Simulation summary

crystal	symmetry	functional	ΔE_mix vs. P42/nmc HfO₂ and P42/nmc ZrO₂ [meV atom⁻¹]
ordered Hf₀.₇₅Zr₀.₂₅O₂	I4̄2m	SevenNet-l3i5 (machine-learned potential)	1.193